First-principles data

ordered HfTe0.5S1.5 (space group P3m1)
functional: r2SCAN, from the Fermi surface
⟨ωp⟩: 1.92 eV